Computed values

Formula & System & Theory & Computed Zr–O(P=O) bond length [angstrom] & Zr–O distance to the hydroxido ligand [angstrom] & Minimum Zr–O(H2O) bond distance [angstrom] & max. zirconium–water bond length r(Zr–O_w) [angstrom] \\
\hline
[Zr(HPO4)(OH)(H2O)4]⁺(aq) & pentagonal bipyramidal, singlet, ligand bound by 2 phosphoryl O, protonated at phosphoryl O; ligand, in any protonation state: phosphate & B3LYP-D4/C-PCM with no outer waters & 2.153 & 1.919 & 2.252 & 2.301 \\